{"compound": "WMoTe3S", "space_group": "P3m1", "method": "optB88-vdW", "energy of mixing from WMoTe4 and WMoS4 in the P-6m2 structure [meV/atom]": 51.14}
{"compound": "WMoTe2S2", "space_group": "P3m1", "method": "LDA", "remark": "doubtful: it includes the strain energy of another functional's geometry", "energy of mixing from WMoTe4 and WMoS4 in the P-6m2 structure [meV/atom]": 55.07}